CdPb (P-6m2), (11-20) surface, 5.1 Å film; DFT-PBE (remark: doubtful); electronic DOS in a window of about ±0.2 eV centered on the Fermi energy: 0.515 states/eV per atom